HSE06 gives oxygen vacancy with incorporated sulfur near the interface of amorphous SiO2 on amorphous InGaZnO4, model 2 (1.3 Å from interface 2 on the amorphous InGaZnO4 side) (remark: one site in one model; the glass itself may hold the carrier; includes a wider rearrangement of the stack; an unsure charge correction; its depth differs with its charge; this method missed its lab check) a (+4/+2) charge transition level above the VBM of amorphous InGaZnO4 of 1.88 eV.